SrRh2P2 [I4/mmm] by DFT-r2SCAN → magnetization M 0.00 μ_B/atom
Ba2MgSi2O7 [P-421m, No. 113] by DFT-r2SCAN → magnetization M 0.00 μ_B/atom